Calculated properties

According to optB88-vdW, a (010)-oriented IrCu2Al3 surface [Cmmm] (12.5-Å-thick slab) (remark: doubtful: it includes the strain energy of another functional's geometry) has a γ_surf of 1.31 J/m^2.
According to GGA-PBE, the (100) surface of Ca4AsSbO [I4mm] (9.1 Å film) (remark: doubtful: it includes the strain energy of another functional's geometry) has a γ_surf of 0.79 J/m^2.